PET-OMat-S (machine-learned potential) run on CaGa2Al2 in P4/nmm, (100) surface, 6.4 Å film finished: specific surface energy = 0.69 J/m^2
r2SCAN+SOC run on (11-20)-oriented TiNbMo2N4 surface in P-6m2, slab thickness = 4.3 Å finished: specific surface energy = 2.75 J/m^2
optPBE-vdW run on (11-20)-oriented Pt3Cu surface in R-3m, slab thickness = 5.4 Å (remark: doubtful: it includes the strain energy of another functional's geometry) finished: specific surface energy = 2.02 J/m^2
MS-B86bl run on (11-20)-oriented NbAuAl surface in P-6m2, slab thickness = 10.9 Å (remark: doubtful: it includes the strain energy of another functional's geometry) finished: specific surface energy = 1.75 J/m^2
r2SCAN run on (010)-oriented FrCuAs surface in C2/m, slab thickness = 8.3 Å finished: specific surface energy = 0.65 J/m^2
SevenNet-l3i5 (machine-learned potential) run on (001)-oriented HfCrSi surface in Pnma, slab thickness = 11.7 Å finished: specific surface energy = 2.11 J/m^2
PBEsol run on (100)-oriented YAu2Ga2 surface in P4/nmm, slab thickness = 4.3 Å (remark: doubtful: the cells may differ in a second way, such as a distortion that only some of them made, so their differences needn't come from the stated change) finished: specific surface energy = 1.11 J/m^2
PET-MAD-S 1.6 (machine-learned potential) run on CaPtAs in P-6m2, (11-20) surface, 10.5 Å film finished: specific surface energy = 1.04 J/m^2
r2SCAN+rVV10 run on (010)-oriented NbNiGe surface in Pnma, slab thickness = 5.6 Å finished: specific surface energy = 2.71 J/m^2
PBEsol run on (10-10)-oriented BaRuV2O8 surface in P-3m1, slab thickness = 9.5 Å finished: specific surface energy = 1.31 J/m^2
r2SCAN run on (101)-oriented Ti2VGe2 surface in P4/mbm, slab thickness = 7.7 Å finished: specific surface energy = 2.19 J/m^2
PBEsol run on (110)-oriented Zr5In3 surface in Fmmm, slab thickness = 12.7 Å finished: specific surface energy = 1.49 J/m^2